First-principles data

At the DFT-r2SCAN level, a (110)-oriented surface of chalcopyrite-type LiPN$_2$ shows a surface formation energy of 2.08 J m⁻².
According to r2SCAN+U, a (001)-oriented surface of Li2 Ni1 O2 (No. 36) (remark: may be polar) has a surface formation energy of 0.68 J m⁻².